{"formula": "Pca2_1 HfO2 (100) slab in vacuum (2 cation layers)", "case": "c-axis polarization, 2 H2O added to each side of the slab, in-plane cell area 25 Å²", "xc": "HSE06 on r²SCAN+rVV10 geometries", "remark": "not checked against measurements; sensitive to the arrangement of H; the k-mesh can miss a band edge", "E_ea relative to the bulk conduction-band edge (mean of both sides) [eV]": 0.69}
{"formula": "free-standing (-101) slab of monoclinic (P21/c) ZrO2 with 8 cation layers", "case": "with 1 adsorbed HF per face in a 35 Å² surface unit cell", "xc": "r²SCAN+rVV10", "remark": "not checked against measurements; sensitive to the arrangement of H; the k-mesh can miss a band edge", "E_ea relative to the bulk conduction-band edge (mean of both sides) [eV]": 3.47}
{"formula": "a free-standing (-101) film of 6 cation layers cut from monoclinic (P21/c) Hf0.5Zr0.5O2", "case": "Hf and Zr in alternate planes, bare", "xc": "r²SCAN+rVV10", "remark": "not checked against measurements; the k-mesh can miss a band edge", "E_ea relative to the bulk conduction-band edge (mean of both sides) [eV]": 2.53}
{"formula": "free-standing TiO2 in the rutile structure (P42/mnm, (110) slab, thickness = 4 cation layers)", "case": "2×1 surface unit cell, area 38 Å², H2O adsorbed on both sides, 1 on each", "xc": "one-shot HSE06 on r²SCAN+rVV10 orbitals and geometries", "remark": "not checked against measurements; sensitive to the arrangement of H; one-shot gaps come out too wide in this compound; the k-mesh can miss a band edge", "E_ea relative to the bulk conduction-band edge (mean of both sides) [eV]": 3.23}